N2NbTi (space group No. 141)
functional: MS2
density of states N(E) averaged over approximately E_F ± 0.2 eV: 0.460 states/eV per atom

Sc3InN4 (space group P-43m), -1% biaxial strain in the (111) plane
functional: DFT (PBE)
calculated lowest direct band-gap energy E_dir: 2.186 eV